First-principles data

Q: What does transition-state theory on HSE06-D3(BJ)//r2SCAN+rVV10 give for the reaction O-H* + HfCp(NMe2)3 → O-Hf(C5H5)(NMe2)2* + HNMe2 (HfCp(NMe2)3 = (cyclopentadienyl)tris(dimethylamido)hafnium) at a full inhibitor layer of butanoic acid (bound by nPrCOOH + OH* → C4H7O2* + H2O; 5.0 per nm²), less one molecule per cell, on amorphous HfO2 with 6.7 OH per nm² (1.19 nm² cell, gas at 10 Pa) (remark: not checked against measurements; a surface atom is drawn up, over an unknown barrier; an unconfirmed saddle; one patch of a glass that a learned potential made; with estimated vibrations)?
A: The log10 of the net rate per site in s⁻¹ at 150 °C, for this reaction in the absence of competing ones is -17.1, the log10 of the net rate per site in s⁻¹ at 250 °C, for this reaction in the absence of competing ones is -14.8 and the log10 of the net rate per site in s⁻¹ at 350 °C, for this reaction in the absence of competing ones is -13.1.

Q: What does PBE0-D3(BJ)//ωB97X-D3(BJ) give for gaseous Ta(NEtMe) (name: (ethylmethylamido)tantalum)?
A: The quintet–triplet electronic energy gap (E_Q − E_T) is 0.15 eV.

Task: estimate the ωB97M-V/SMD//B3LYP-D4 result for the Si etch reaction in which OH⁻(aq) accompanied by N(CH3)4⁺(aq) cleaves the Si-Si bond of the model cluster Si(SiH3)2(OH)-SiH3 (reactants plus 3 explicit H2O, preformed etchant complex conc. 1 M, associative mechanism) (remark: this method missed its lab check).
Answer: Gibbs free energy barrier at 25 °C (largest rise from the reactants or any preceding minimum) 50.5 kJ mol⁻¹ and lg(k/s⁻¹) per bond from Eyring theory at 25 °C and c(preassociated etchant) = 1 mol/L 3.9

Task: estimate the r2SCAN+rVV10 on rev-vdW-DF2 geometries result for an ordered monolayer of the phosphonic acid C8H19O3P (R-PO(OH)2 → RPO3* + H2, R = octyl) on clean tungsten (110) surface (remark: this kind of calculation missed its lab check).
Answer: surface coverage that minimizes the energy per molecule (out of 3.54, 4.04 and 4.72) 4.72 molecules/nm²

Task: estimate the r2SCAN+rVV10 result for the etch step (*O)3Si(CH3) + HF(g) + HF(g) → (*O)3SiF + CH4(g) + HF(g) (HF replacing CH3, with a second HF as the proton's relay) on amorphous SiO2 functionalized with Si-CH3 at 4.1 groups per nm² (Si center with bond distances of 1.62, 1.64 and 1.67 Å to O and 1.85 Å to C before reaction, 1.85 Å bond cleaved, 1.45 nm² simulation cell) (remark: may include the release of crowding strain; one patch of a glass that a learned potential made; one site of one small amorphous model).
Answer: ΔZPE of reaction (isolated reactants to isolated products) 0.04 eV

Task: estimate the r2SCAN on r2SCAN+rVV10 geometries result for a C atom (in C8H10O2Ru; bonded to 3 C and Ru; one of 2 alike) of reacted tricarbonyl(2,3-dimethylbutadiene)ruthenium (split into C8H10O2Ru (on Mo and O) and CO (on Mo)) on Mo(110), with half a layer of O in threefold hollows (2×1) (coverage 0.89 per nm²) (remark: other products may be lower).
Answer: ground-state Bader charge of C -0.08 e, Bader atomic charge q(C) in the core-hole final state, hole charge counted -1.21 e, adsorbate's uptake of Bader electrons in response to core ionisation (overstates the charge transfer) 0.84 and full span of initial-state C 1s XPS shifts within the set of like atoms (highest − lowest) 0.07 eV

Task: estimate the r2SCAN meta-GGA result for Pd5ZnP (space group P4/mmm) (remark: not checked against measurements).
Answer: open Fermi surface sheets as a percentage of total Fermi surface area 71 %, fraction of the total Fermi surface area in closed hole pockets 24 % and S_e,closed/S_FS (area ratio, closed electron pockets to total Fermi surface) 4 %

Task: estimate the rev-vdW-DF2 result for an adlayer of Me-amd on Al/Ni-terminated NiAl(110) (0.94 nm² cell, Me-amd: N,N'-dimethylacetamidinate) (remark: not checked against measurements).
Answer: average formation energy per adsorbate at a coverage of 1.1 nm⁻², relative to gas-phase CH4, NH3 and H2 3.18 eV, average formation energy per adsorbate at a coverage of 2.1 nm⁻², relative to gas-phase CH4, NH3 and H2 3.20 eV, average formation energy per adsorbate at a coverage of 3.2 nm⁻², relative to gas-phase CH4, NH3 and H2 3.38 eV and average formation energy per adsorbate at a coverage of 4.3 nm⁻², relative to gas-phase CH4, NH3 and H2 3.82 eV

Task: estimate the ωB97X-D3(BJ) result for gaseous Ta(NtBu)F2⁺ (singlet, cation of: (tert-butylimido)difluorotantalum).
Answer: Ta partial atomic charge (Hirshfeld) 1.26 e, Hirshfeld charge of the tert-butylimido group 0.06 e and Hirshfeld partial charge on each fluorine atom -0.16 e

Q: What does rev-vdW-DF2 give for atomic H on the Si-terminated tetragonal WSi2(112) surface (hydrogen coverage of 1.2 nm⁻², most stable position)?
A: The lowest of three vibrational eigenfrequencies with only the H atom free to move is 508 1/cm, the middle of the three vibrational frequencies of H (host atoms fixed) is 594 1/cm and the H vib. freq. (fixed host, max. of 3 modes) is 2013 1/cm.

Q: What does r2SCAN-D4//ωB97X-D3(BJ) give for the gas-phase dissociative electron attachment e⁻ + Ir(OH)2 → Ir(OH) + OH⁻ (remark: not checked against measurements; a ground state's spin is unsure)?
A: The 0 K thermochemical threshold energy is 2.51 eV.

Task: estimate the r2SCAN+rVV10 result for O3/r-SnO2(110) (clean) (molecular adsorbate, areal density 0.78 nm⁻²) (remark: depends on the slab's thickness).
Answer: binding energy to the surface (negative if bound) -1.22 eV

Task: estimate the r2SCAN+rVV10 result for atomic H adsorbed on fluorinated bixbyite In2O3(111), with 10.1 F per nm² (coverage 0.56 per nm²) (remark: not checked against measurements; a self-trapped state could be lower; the gap nearly closes, so it's sensitive to the cell and method; one of several forms of this termination).
Answer: binding energy to the surface (negative if bound) -3.15 eV and adsorption energy relative to ½ H2 -0.81 eV

Task: estimate the HSE06 hybrid DFT result for P on Ga's site in zinc-blende GaP (space group F-43m) (in its lowest form at each charge) (remark: not checked against measurements).
Answer: (2+/+) CTL above the VBM 1.10 eV, rate of change with pressure of E_T − E_V for the (+2/+1) level 13 meV/GPa and pressure coefficient of E_C − ε(+2/+1) -33 meV/GPa

Q: What does harmonic transition-state theory on RPBE//rev-vdW-DF2 give for the Ir(111) surface step NH3(a) → NH2(a) + H(a) (1.9 MeCp/nm² preadsorbed) (supercell area of 1.61 nm²)?
A: The log10 of the forward rate coefficient in s⁻¹ at 200 °C is 3.2, the log10 of the forward rate coefficient in s⁻¹ at 300 °C is 4.8, the log10 of the forward rate coefficient in s⁻¹ at 400 °C is 6.0 and the 300 °C reverse rate constant per site at unit coverages, log10(k/s⁻¹) is 7.5.

Task: estimate the RPBE ΔSCF on r2SCAN+rVV10 geometries result for a C atom (bonded to H, O and C, and to Ti of the surface) of intact adsorbed benzaldehyde on clean (100)-oriented TiN surface (coverage 0.86 × 10¹⁴ cm⁻²) (remark: its lab check passed, but had no case like this).
Answer: E_B(C 1s) (E_F = 0, calibrated to one experimental line) 285.22 eV

Task: estimate the HSE06 + Boltzmann transport with a constant relaxation time result for intermetallic HgTl (space group Pm-3m, #221) (r2SCAN-relaxed structure) (remark: the same calculation in r2SCAN missed its lab check on Hall coefficients for a constant mean free path).
Answer: ordinary R_H (295 K, B → 0) -2.24 ×10⁻¹⁰ m³/C

Task: estimate the LAK on r2SCAN geometries result for an O atom (bonded to 1 In and 2 Ga; to 1 In, 2 Ga and 1 Zn without the defect; 2.75 Å from the defect) at an O vacancy holding two H (charge 0; as two H on metals; the missing O was bonded to 1 In, 1 Ga and 1 Zn; nearest metals Ga at 1.9 Å, Zn at 2.3 Å, In at 2.5 Å, Ga at 2.8 Å and Ga at 3.1 Å) in amorphous InGaZnO4 (remark: such values missed their lab check; a learned potential made the glass; includes a lasting rearrangement of the glass).
Answer: ¹⁷O NMR quadrupolar coupling parameter C_Q 3.26 MHz

Task: estimate the ωB97M-V//ωB97X-D3(BJ) result for the gas-phase EI fragmentation SiCl2I + e⁻ → [SiClI]⁺ + Cl + 2e⁻ (remark: not checked against measurements).
Answer: 0 K thermochemical threshold energy 11.93 eV

Task: estimate the r2SCAN+rVV10 with PBEsol's Born charges and ε∞ result for perovskite SrTiO3 with 3 Ba for Sr in 4 formula units (lowest arrangement found, (110) film clamped to the lattice of SrRuO3, space group Pmm2, pseudocubic axes a ≤ b, single domain at 0 K and fixed strain) (remark: this method missed its lab check; for one orientation of the dopants; the cell is polar, so this may be a frozen ferroelectric's response; omits the quantum motion that keeps real SrTiO3 non-polar).
Answer: through-thickness large-signal dielectric constant κ for a ±1 MV/cm field swing 47.7, out-of-plane induced polarization at 1 MV/cm (stiffer sense) 3.61 μC/cm2 and out-of-plane energy storage density at 1 MV/cm (stiffer polarity) 1.72 J/cm³

Task: estimate the PBE0-D3(BJ)//ωB97X-D3(BJ) result for the gas-phase dissociation HOF → OF + H (remark: not checked against measurements).
Answer: ΔE_diss(0 K) 3.98 eV

Q: What does transition-state theory on rev-vdW-DF2//r2SCAN+rVV10 give for the reaction N (adatom) + P (top layer) → N (top layer) + P (adatom) (an adatom's exchange into the top layer) on clean InP (110) (1.47 nm² supercell) (remark: not checked against measurements; its electronic state is in doubt)?
A: The log10 k (s⁻¹) for barrier crossing starting from an intermediate, 400 °C is 0.0, the log10 k (s⁻¹) for barrier crossing starting from an intermediate, 550 °C is 2.4 and the log10 k (s⁻¹) for barrier crossing starting from an intermediate, 700 °C is 4.0.

Q: What does r2SCAN ΔSCF on r2SCAN+rVV10 geometries give for a surface Al atom (bonded to 3 O, and to Cl of the adsorbate; 0.4 Å above the adsorbate-free surface's top heavy atom; one of 3 alike) beside intact adsorbed HfCl4 on bare α-Al2O3(0001) (coverage 0.73 per nm²) (remark: its lab check passed, but had no case like this; at best metastable, as a reacted form is lower)?
A: The Al 2p3/2 core-level shift with respect to the substrate line is 0.42 eV, the initial-state component of the Al 2p3/2 binding energy shift with respect to the substrate line is 0.21 eV and the final-state contribution to the Al 2p3/2 core-level shift relative to the substrate peak is 0.21 eV.

Q: What does RPBE ΔSCF on r2SCAN+rVV10 geometries give for a Hf atom (bonded to 12 C) of intact adsorbed HfCp2Me2 on bare Ru(0001) surface (coverage 0.99 × 10¹⁴ cm⁻²) (remark: not checked against measurements; at best metastable, as a reacted form is lower; a charge-transfer final state, so the main line may lie higher; less sure for a transition metal in a compound)?
A: The core-level Hf 4f7/2 binding-energy shift (relative to Hf bonded to 12 C in gaseous HfCp2Me2, after adding the adsorbate-free surface's work function) is -0.23 eV.

Q: What does LAK + Boltzmann transport with a constant mean free path give for L12 Al3Zr (space group Pm-3m) (r2SCAN structure) (remark: the same calculation in r2SCAN missed its lab check)?
A: The 295 K Hall concentration (unsigned, from the mean Hall coefficient) is 2.54 ×10²² cm⁻³ and the Hall mobility per nm of mean free path at 295 K is 2.51 cm²/Vs.

Task: estimate the r2SCAN+rVV10 result for NbCl5 adsorbed on bare cubic TaN(100), distorted (coverage 0.65 per nm², intact) (remark: distant slab atoms move, so it may depend on the cell's size; the thin slab distorts; the surface is metastable, as it has a lower form).
Answer: deformation energy of the surface 1.71 eV, adsorbate preparation energy 2.80 eV, adsorbate-surface interaction energy relative to the deformed fragments -11.03 eV, nonlocal dispersion component of E_ads -0.83 eV, ΔZPE_ads 0.04 eV and maximum harmonic frequency of the adsorbate 344 1/cm

Task: estimate the r2SCAN meta-GGA result for an O atom (bonded to 3 Ga; 3.63 Å from the defect) at an O vacancy holding one H (charge -1; as H on metal; the missing O was bonded to 3 Ga; nearest metals Ga at 1.1 Å, Ga at 1.6 Å, Ga at 2.5 Å, Ga at 3.1 Å and Ga at 3.4 Å) in amorphous Ga2O3 (remark: such values missed their lab check; a learned potential made the glass; metals trap two of the electrons, and in HSE06 such forms are almost never as stable as charge +1).
Answer: ¹⁷O NMR quadrupolar coupling parameter C_Q 4.25 MHz and quadrupolar asymmetry parameter η_Q 0.52

Task: estimate the HSE06 on r2SCAN geometries result for an O atom (bonded to 4 In at 2.16 to 2.30 Å) in a-InGaZnO (In:Ga:Zn = 5:1:3) (no defects, quench #2) (remark: such values missed their lab check; a learned potential made the glass; the sign means little, as η is near 1).
Answer: ¹⁷O NMR quadrupolar coupling parameter C_Q -1.68 MHz

Q: What does r2SCAN + T-matrix and Boltzmann transport give for the point defect Sb_Zr in baddeleyite (zirconium dioxide) (+1 charge state, 1 × 10²⁰ defects per cm³, excluding scattering by free carriers, isotropic average) (remark: this method missed its lab check on dopants that give free carriers; the defect's scattering is probably a little low; the host's anharmonic force constants fit less well than usual)?
A: The LTC at 300 K with the defect modelled solely by changes in interatomic force constants is 8.93 W/(m·K).

Q: What does rev-vdW-DF2 give for vanadium on Mo's site beside an adatom of H in free-standing monolayer 2H-MoS2 (remark: not checked against measurements)?
A: The formation energy when neutral (from bcc V, H2 gas and bcc Mo) is 0.39 eV.

Task: estimate the r2SCAN+rVV10 result for HBr/Cl/Si0.5Ge0.5(100)-(2×1) with 1 ML Cl, i.e. one Cl per surface dimer atom (molecular adsorbate, areal density 0.82 nm⁻²) (remark: one random arrangement of the alloy).
Answer: total Bader charge summed over the adsorbate atoms, net of nuclear charge 0.00 e and vacuum-level change caused by the adsorbate 0.21 eV

Q: What does LAK on r2SCAN geometries give for an O atom (neighbours Ga at 1.87 Å (which has 4 O), In at 2.06 Å (5 O), In at 2.18 Å (4 O); 2.77 Å from the defect) at an O vacancy (charge +1; the missing O was bonded to 3 In and 1 Zn; nearest metals In at 2.0 Å, Zn at 2.0 Å, In at 2.4 Å, In at 2.8 Å and Zn at 3.7 Å) in a-InGaZnO (In:Ga:Zn = 1:1:2) (remark: not checked against measurements; a learned potential made the glass; this form is never the stable one in HSE06)?
A: The one-third of the trace of the ¹⁷O hyperfine tensor is -106 MHz, the smallest-magnitude principal value of the ¹⁷O hyperfine tensor is -95.0 MHz, the ¹⁷O hyperfine principal value (intermediate in magnitude) is -95.0 MHz and the principal ¹⁷O hyperfine coupling constant of largest magnitude is -129 MHz.